First-principles data

crystal, space group, theory, remark, highest-frequency Γ mode without LO–TO splitting [cm-1]
Al₂Ru₂Ge, #164, MACE-MPA-0 (machine-learned potential), without LO-TO splitting, 319